DFT results

r²SCAN gives a (0 0 1) slab of Sc7Ge2Te2 in Imm2, no. 44 a surface energy of 1.0 J/m2. r2SCAN+rVV10 gives the (201) surface of HfZr4O in C2/c a surface energy of 2.2 J/m2.